| Crystal | Space group | Case | Method | Remark | Result |
|---|---|---|---|---|---|
| Mg2TiIr3 | P-3m1 | (11-20) surface | r2SCAN | - | γ_surf 2.25 J/m² |
| VMg7Li8Rb8O16 | P1, #1 | - | r2SCAN | - | maximum local magnetic moment 1.66 μ_B; μ_0M_s 0.00 T; energy advantage of parallel spin alignment over the best alternative arrangement -3 meV per magnetic atom |
| (010) ZnBa2Si2O7 surface | C2/c, #15 | - | r2SCAN+rVV10 | - | semilocal ionisation potential IP = E_vac − EV 3.94 eV; depth of the conduction band minimum below the vacuum level in semilocal DFT -0.81 eV |
| NpSe3 | P2_1/m, #11 | - | r2SCAN+rVV10 | the magnetic order is undecided | maximum local magnetic moment 3.07 μ_B; μ_0M_s 0.00 T; abs((N_↑ − N_↓)/(N_↑ + N_↓)) at EF 0.00 %; energy advantage of parallel spin alignment over the best alternative arrangement -1 meV per magnetic atom |
| Sb2TeSe2 | R3m, #160 | neutral Se vacancy | r2SCAN+rVV10 | - | net magnetic moment of the vacancy supercell relative to the pristine supercell 0.00 μ_B |
| NbTe5 | Cmcm, #63 | - | r2SCAN | - | crystal density 5.86 g/cm³; ΔE vs. competing phases 50 meV atom⁻¹; cohesive energy 3.23 eV/atom; N(EF) 0.25 per eV per atom |
| Au3Rh3Sc2 | P4mm, #99 | - | r2SCAN | - | surface energy of the most stable facet and termination 1.26 J/m²; Φ (lowest-energy face, lowest-energy termination) 4.55 eV |
| (100) In3TeS3 surface | I-43m, #217 | - | r2SCAN | on (100), O next to In, H to Te, at a higher saddle than the lowest, with the bond at 1.79 Å | r2SCAN transition-state energy for H2O dissociation 0.649 eV |
| Al8Cd8Sb7AsTe8 | P1, #1 | - | HSEsol | - | theoretical fundamental gap including spin–orbit effects 1.46 eV; crystal density 5.20 g/cm³; ΔE vs. competing phases 28 meV atom⁻¹ |
| (101) CoVNb surface | Amm2, #38 | - | r2SCAN | - | γ_surf 2.87 J/m² |
| AgZn2InS4 | I-42m | - | LDA | - | bulk modulus K 79 GPa |
| CdCu2SiSe3S | Cm, #8 | - | r2SCAN | - | formation energy from the elements -0.51 eV/atom |
| Ag4HgSi2S7 | Cc | (11-1) surface | r2SCAN | - | γ_surf 0.28 J/m² |
| SnGe2O6 | C2 | - | r2SCAN | - | crystal density 4.51 g/cm³; ΔE vs. competing phases 171 meV atom⁻¹; cohesive energy 4.78 eV/atom |
| Ga2GeO5 | Cmcm, #63 | - | r2SCAN | - | self-trapped hole level depth 2.15 eV; STH binding energy 0.741 eV |
| (118) PbIn6Pt2Ce surface | I4/mmm, #139 | - | RPBE | - | γ_surf 0.59 J/m² |